First-principles data

compound  symmetry  case  functional  remark  result
Co6Li2CdSi3  #65  at the lattice parameters of Co6Zn2CdSi3  HISS  doubtful: the cells may be in different spin or electronic states, so their differences needn't come from the stated change  average DOS within approximately ±0.4 eV of the Fermi level 0.230 states/eV per atom
CuInSbS4  #74  -  LDA+U  -  average DOS within approximately ±0.4 eV of the Fermi level 0.282 states/eV per atom
pyrochlore Lu2V2O7  -  -  r2SCAN  doubtful: the average over energy may be far from the value at the Fermi level itself, and can even change the other way  average DOS within approximately ±0.4 eV of the Fermi level 0.226 states/eV per atom
ordered Ba0.5Sr0.5Ga  #11  -  PBEsol  -  average DOS within approximately ±0.4 eV of the Fermi level 0.768 states/eV per atom
NpSi3  P4/mmm  -  LDA  -  average DOS within approximately ±0.4 eV of the Fermi level 1.212 states/eV per atom; largest single-site spin moment (m_max) 1.906 Bohr magnetons
NbSi  Cmmm  -  r2SCAN  -  average DOS within approximately ±0.4 eV of the Fermi level 0.484 states/eV per atom
Sr2Y4Au4ZnAgIn6  #44  -  r2SCAN+rVV10  -  average DOS within approximately ±0.4 eV of the Fermi level 0.376 states/eV per atom
WTiSi2C4  #156  P3m1 atomic arrangement with 20% mixed pairs  r2SCAN  doubtful: the average over energy may be far from the value at the Fermi level itself, and can even change the other way  average DOS within approximately ±0.4 eV of the Fermi level 0.267 states/eV per atom
C16H4I4Sb4  #2  at 1.5 GPa  N12  -  average DOS within approximately ±0.4 eV of the Fermi level 0.064 states/eV per atom
SnCd7Se4Te4  #6  at the lattice parameters of SnGe7Se4Te4  r2SCAN+rVV10  -  average DOS within approximately ±0.4 eV of the Fermi level 0.134 states/eV per atom
Nb2MoReSe8  #156  biaxial ε_∥ = -1%, (0001) plane  r2SCAN+rVV10  -  average DOS within approximately ±0.4 eV of the Fermi level 0.517 states/eV per atom; E_strained − E_unstrained 2.993 meV/atom; half-trace of the in-plane stress tensor (compression negative) -2.157 GPa
AuCu5  #11  at the lattice parameters of AuZn5  r2SCAN  -  average DOS within approximately ±0.4 eV of the Fermi level 0.316 states/eV per atom
Si5Ge6C  #6  at 1.5 GPa  GFN1-xTB (tight binding)  -  average DOS within approximately ±0.4 eV of the Fermi level 0.133 states/eV per atom
Pb3Be4S3Te4  #160  -  MGGAC  -  average DOS within approximately ±0.4 eV of the Fermi level 0.169 states/eV per atom
Ca5Ir3S12  P-62m  +0.8% uniaxial strain along [1-100]  PBEsol  -  average DOS within approximately ±0.4 eV of the Fermi level 0.602 states/eV per atom; E_strained − E_unstrained 0.168 meV/atom; uniaxial tensile stress (negative in compression) 0.253 GPa
Pd9Ni2Au  P4/mmm  -  AM05+SOC  -  average DOS within approximately ±0.4 eV of the Fermi level 1.504 states/eV per atom; largest single-site spin moment (m_max) 0.814 Bohr magnetons; magnitude of the largest atomic orbital magnetic moment 0.111 Bohr magnetons
Hf4NiSb  #124  -  LDA  -  average DOS within approximately ±0.4 eV of the Fermi level 0.997 states/eV per atom
ordered Mg1.5Cd0.5Hf2Pd3  #6  -  r2SCAN  doubtful: the average over energy may be far from the value at the Fermi level itself, and can even change the other way  average DOS within approximately ±0.4 eV of the Fermi level 0.590 states/eV per atom
Fe5Co2Ni5  #12  +1.12% shear, axes [010] and [001]  PBEsol  -  average DOS within approximately ±0.4 eV of the Fermi level 0.980 states/eV per atom; spin polarisation near the Fermi level -43.48 %; largest single-site spin moment (m_max) 2.664 Bohr magnetons; E_strained − E_unstrained 0.570 meV/atom; shearing stress 1.512 GPa
WPO4F  #15  biaxial ε_∥ = +1%, (001) plane  PBEsol  -  average DOS within approximately ±0.4 eV of the Fermi level 0.703 states/eV per atom; E_strained − E_unstrained 0.793 meV/atom; half-trace of the in-plane stress tensor (compression negative) 1.253 GPa
Ba2Ir3Pt  #8  -  r2SCAN  -  average DOS within approximately ±0.4 eV of the Fermi level 0.806 states/eV per atom; ΔE relative to the R-3m configuration -3.135 meV/atom
InCuO  #11  -  HSE06  -  average DOS within approximately ±0.4 eV of the Fermi level 0.066 states/eV per atom
Mn2PdAl3  P4/mmm  no spin  PBEsol  -  average DOS within approximately ±0.4 eV of the Fermi level 1.079 states/eV per atom; energy difference ΔE with respect to the ferromagnetically initialised state 196.6 meV per Mn atom
Sc2W2BC2  P1  +0.8% biaxial strain in the (001) plane  PBEsol  -  average DOS within approximately ±0.4 eV of the Fermi level 0.430 states/eV per atom; E_strained − E_unstrained 2.097 meV/atom; half-trace of the in-plane stress tensor (compression negative) 3.138 GPa